First-principles data

c-[C(CHCH₃)CHCH(O)CHCHCH]* + O* → c-[C(CHCH₂)CHCH(O)CHCHCH]* + OH* on Mo(111) by harmonic transition-state theory on rev-vdW-DF2 (remark: this method missed its lab check on barriers) -> log10 of the forward rate constant in s⁻¹ at 200 °C, per site at unit coverages 4.7, log10 of the forward rate constant in s⁻¹ at 300 °C, per site at unit coverages 6.1, log10 of the forward rate constant in s⁻¹ at 400 °C, per site at unit coverages 7.1, log10 kb (s⁻¹ per site, unit coverages) at 300 °C 7.6
surface step CH₂C(O)CHC(O)CHO* + O* → CH₂C(O)CHC(O)CO* + OH* on the (111) face of copper by harmonic transition-state theory on RPBE//rev-vdW-DF2 -> log10 of the forward rate constant in s⁻¹ at 200 °C, per site at unit coverages 9.3, log10 of the forward rate constant in s⁻¹ at 300 °C, per site at unit coverages 10.1, log10 of the forward rate constant in s⁻¹ at 400 °C, per site at unit coverages 10.7, log10 kb (s⁻¹ per site, unit coverages) at 300 °C 6.5